Calculated properties

We ran r²SCAN+rVV10 on KNbO3 in its perovskite form ((110) film, biaxial in-plane strain of -2%, Amm2 symmetry) (remark: not checked against measurements) and found that its share of O in the valence band edge is 1, its share of Nb in the conduction band edge is 0.88 and its share of O in the conduction band edge is 0.10.
We ran r²SCAN+rVV10 on perovskite BaZrO3 with 2 La for Ba and 1 Ba vacancy in 8 formula units (lowest arrangement found, stress-free, space group Pm) (remark: not checked against measurements) and found that its share of O in the valence band edge is 0.97, its share of Zr in the conduction band edge is 0.82, its share of O in the conduction band edge is 0.09, its share of Ba in the conduction band edge is 0.05 and its share of La in the conduction band edge is 0.05.